Computed values

compound	space group	system	functional	calculated E_gap [eV]
AgHg2InS4	Cm	(010)-oriented surface, thickness t = 6.2 Å	HSEsol	2.24
Cu3SbTe4	I-42m	-	PBEsol	0.00